Calculations on an O atom (bonded to 2 In and 1 Ga; 3.62 Å from the defect) at an O vacancy holding one H (charge -1; as H on metal; the missing O was bonded to 2 In and 2 Ga; nearest metals Ga at 1.8 Å, Ga at 2.3 Å, In at 2.5 Å, Zn at 3.4 Å and In at 3.5 Å) in amorphous InGaZnO4 (cooled at 270 K/ps) with LAK on r²SCAN geometries (remark: such values missed their lab check; a learned potential made the glass; the structure isn't a minimum in HSE06; it may ionize in a larger cell; metals trap two of the electrons, and in HSE06 such forms are almost never as stable as charge +1; includes a lasting rearrangement of the glass) yield a ¹⁷O NMR quadrupolar coupling parameter C_Q of 4.51 MHz.